{"compound": "a-InGaZnO4", "system": "O atom (bonded to 3 In and 1 Zn; 3.43 Å from the defect) at an O vacancy holding two H (charge +2; as one H on metal and a hydroxyl; the missing O was bonded to 1 In and 2 Ga; nearest metals Ga at 1.9 Å, Ga at 2.1 Å, In at 2.3 Å, Zn at 2.9 Å and Zn at 3.1 Å)", "method": "r2SCAN", "remark": "such values missed their lab check; a learned potential made the glass; includes a lasting rearrangement of the glass", "¹⁷O quadrupole coupling C_Q (eQV_zz/h) [MHz]": -2.68, "asymmetry parameter of the nuclear quadrupole interaction": 0.48}